1. rhodium tin sulfide (Rh₂Sn₃S₃) in R-3: r2SCAN's bands fitted to HSE06's (with spin-orbit coupling) SOC-included HSE06 gap of the input bands 1.02 eV